DFT results

tetragonal CaGeN₂ in I4̄2d, No. 122 was studied in DD-RSH-CAM, where its calculated electronic band gap from the dielectric-dependent range-separated hybrid DD-RSH-CAM equals 4.57 eV. Within r²SCAN+rVV10, monoclinic K₂SrB₃CN₂ in C2, No. 5 is found to have a density of 1.77 g cm⁻³, a cohesive energy of 5.13 eV/atom and a density of states at the Fermi level of 0.225 per eV per atom. Within r²SCAN+rVV10, monoclinic PdAlTe₄ in P2/m, No. 10 is found to have a net spin moment of 0.00 μB/atom. Within DFT (r2SCAN), trigonal SrCd₂As₂ in P3̄m1, No. 164 is found to have a density of 5.93 g cm⁻³, an energy above the lowest-energy combination of other phases of -92 meV atom⁻¹ and a cohesive energy of 2.72 eV/atom. Within DFT (r2SCAN), tetragonal Pd₁₅Se₂ in P4̄m2, No. 115 (remark: with most of the surface rearranged) is found to have a weighted surface energy of the Wulff shape of 0.69 J m-2, an area fraction of the dominant facet family in the Wulff shape of 60 %, an equilibrium morphology flatness of 3.44, an elongation of the Wulff shape of 1, a Wulff crystal sphericity of 0.73 and a formation energy of a 5-nanometer particle of 0.052 eV/atom. The (01-13) surface of HfTiW2C4 in P-3m1 was studied in DFT (r2SCAN), where its E_surf equals 2.79 J m-2. Within hybrid DFT (HSE06), K2OsO3 in Immm is found to have a calculated smallest direct band-gap energy E_g,dir of 1.58 eV. Within hybrid DFT (HSE06), Sc2(CN2)3 in R-3c is found to have a calculated VBM–CBM gap of 4.67 eV. monoclinic LiSrGaO₃ in Cc, No. 9 was studied in DFT (r2SCAN), where its net spin moment equals 0.00 μB/atom. Within r²SCAN+U ΔSCF, scaled to measurement, Gd12Al17Si3O45N3 in P1 is found to have an estimated E_abs (Ce³⁺, lowest 4f→5d) of 2.14 eV. Within r²SCAN+rVV10, monoclinic ScHf₂Ge₄VSe₁₂ in C2, No. 5 is found to have a heat of formation of -0.89 eV/atom. orthorhombic Ta₂NiOs₂Rh in Pmma, No. 51 was studied in DFT (PBEsol), where its shear modulus of elasticity equals 130 GPa and its Young's modulus equals 342 GPa. Within DFT (r2SCAN), monoclinic NaCrTiO₄ in P2₁/m, No. 11 is found to have a volume of 12.0 A^3/atom. triclinic In₃TaO₇ in P1̄, No. 2 was studied in HSEsol, where its net spin moment equals 0.00 μB/atom. Within DFT (r2SCAN), Ba2Y2Sc6In2Al2O3 in I4/mmm is found to have a volume of 22.4 A^3/atom. Interstitial H in Li2MnP4O12 in Pnma was studied in r²SCAN+U, where its single-atom hydrogen binding energy in the host equals -2.49 eV, its relaxation volume of one H interstitial equals 0.2 Å^3 and its change in total magnetic moment of the cell on adding one H atom equals 1 Bohr magnetons. Within DFT (PBEsol), PaVO5 in Pbcm is found to have a density of 6.46 g cm⁻³ and an energy above the lowest-energy combination of other phases of -20 meV atom⁻¹. cubic Rb₂NaGdH₆ in Fm3̄m, No. 225 was studied in hybrid DFT (HSE06), where its calculated VBM–CBM gap equals 3.54 eV. Within hybrid DFT (HSE06), monoclinic LuYO₂(O₂) in P2₁/m, No. 11 is found to have a calculated VBM–CBM gap of 5.85 eV. LiSr2IrO6 in Cmc21 was studied in DFT (r2SCAN), where its bulk modulus B_0 equals 89 GPa. Ti9C7Bi2 in P-3m1 was studied in DFT (r2SCAN), where its shear modulus of elasticity equals 98 GPa and its Young's modulus equals 246 GPa. Within DFT (r2SCAN), a neutral vacant N site in orthorhombic Hf₃BN₂ in Immm, No. 71 is found to have a total magnetic moment change ΔM upon vacancy formation of 0.00 Bohr magnetons. SnPO4 in C2/m was studied in hybrid DFT (HSE06), where its calculated smallest direct band-gap energy E_g,dir equals 4.93 eV and its density equals 4.35 g cm⁻³. garnet-type Ca₃Tm₂Ge₃O₁₂ was studied in DFT (r2SCAN), where its volume equals 12.9 A^3/atom.